First-principles data

[DFT-r2SCAN] SrCu2As2 (P4/nmm): mean ε2 over 800–2500 nm (interband only, no Drude term) = 17
[DFT-r2SCAN] AlNi2Si3 (C222_1): mean ε2 over 800–2500 nm (interband only, no Drude term) = 22
[DFT-r2SCAN] LaPd2 (Cmcm): mean ε2 over 800–2500 nm (interband only, no Drude term) = 27
[DFT-r2SCAN] YFe2P2 (I4/mmm): mean ε2 over 800–2500 nm (interband only, no Drude term) = 30
[DFT-r2SCAN] AuRhBa2 (Amm2): mean ε2 over 800–2500 nm (interband only, no Drude term) = 26
[DFT-r2SCAN] Yb3Ga8 (Immm): mean ε2 over 800–2500 nm (interband only, no Drude term) = 37
[DFT-r2SCAN] Rh3RuCa2Si4 (P-4m2): mean ε2 over 800–2500 nm (interband only, no Drude term) = 24
[DFT-r2SCAN] Pd6La2Si (Immm): mean ε2 over 800–2500 nm (interband only, no Drude term) = 38
[DFT-r2SCAN] Ga3PdNi2Sc3 (P-62m): mean ε2 over 800–2500 nm (interband only, no Drude term) = 27
[DFT-r2SCAN] Pt2CoHf (I4/mmm): mean ε2 over 800–2500 nm (interband only, no Drude term) = 16
[DFT-r2SCAN] Nb2ZrSb (Cmcm): mean ε2 over 800–2500 nm (interband only, no Drude term) = 43
[DFT-r2SCAN] Fe2TaSc (P4/mmm): mean ε2 over 800–2500 nm (interband only, no Drude term) = 30
[DFT-r2SCAN] Ga4IrRh (I4_1/amd): mean ε2 over 800–2500 nm (interband only, no Drude term) = 26
[DFT-r2SCAN] AgPt2Ti2 (P4/mbm): mean ε2 over 800–2500 nm (interband only, no Drude term) = 36
[DFT-r2SCAN] Al4AgBa2Ge3 (P-4m2): mean ε2 over 800–2500 nm (interband only, no Drude term) = 32
[DFT-r2SCAN] Mg3Pd7P2 (Cmmm): mean ε2 over 800–2500 nm (interband only, no Drude term) = 46
[DFT-r2SCAN] ZnAu12Ag3 (P4/mmm): mean ε2 over 800–2500 nm (interband only, no Drude term) = 18
[DFT-r2SCAN] Ru4NbTi3 (Pmmm): mean ε2 over 800–2500 nm (interband only, no Drude term) = 29
[DFT-r2SCAN] PdRu5Sc6 (Immm): mean ε2 over 800–2500 nm (interband only, no Drude term) = 19
[DFT-r2SCAN] IrMnTi4 (P4/mmm): mean ε2 over 800–2500 nm (interband only, no Drude term) = 39
[DFT-r2SCAN] IrScH3 (Cmcm): mean ε2 over 800–2500 nm (interband only, no Drude term) = 2.9
[DFT-r2SCAN] La3Pd5 (Cmcm): mean ε2 over 800–2500 nm (interband only, no Drude term) = 34
[DFT-r2SCAN] InZn2Rh4Ti (P4/mmm): mean ε2 over 800–2500 nm (interband only, no Drude term) = 27
[DFT-r2SCAN] Al3Ga4InSr2 (P-4m2): mean ε2 over 800–2500 nm (interband only, no Drude term) = 20